Calculated properties

Q: What does mBEEF give for Hf$_{6}$AlN (11$\bar{2}$0) (R$\bar{3}$, No. 148) (8.3 Å thin film) (remark: doubtful: it includes the strain energy of another functional's geometry)?
A: The surface energy per unit area is 2.01 J/m2.

Q: What does hybrid DFT (HSE06) give for a Sb substitutional on Nb (SbNb) in C15 NbCr$_{2}$ (Fd$\bar{3}$m, No. 227) (1 out of 8)?
A: The average DOS within approximately ±0.4 eV of the Fermi level is 0.587 states/eV per atom.